First-principles data

r²SCAN predicts that the Mg5Ga2–Si(111) interface has an interface energy per unit area of 0.54 J/m².

r²SCAN predicts that VSi2 on AlGaN2(0001) has an interface energy per unit area of 1.20 J/m².